Computed values

At the HSE06 on r2SCAN geometries level, a Ga atom (bonded to 4 O; 3.57 Å from the defect) at an O vacancy holding two H (charge 0; as two H on metals; the missing O was bonded to 1 In, 1 Ga and 1 Zn; nearest metals Ga at 1.7 Å, Zn at 1.8 Å, In at 2.7 Å, Zn at 2.8 Å and In at 3.5 Å) in a-InGaZnO₄ at a low density of 5.24 g/cm³ (remark: such values missed their lab check; a learned potential made the glass) shows a quadrupole coupling C_Q of ⁷¹Ga of 11.0 MHz.